DFT results

1. TiAuAl (I4mm), (110) surface, 6.2 Å film: HSE calculated energy band gap 0.00 eV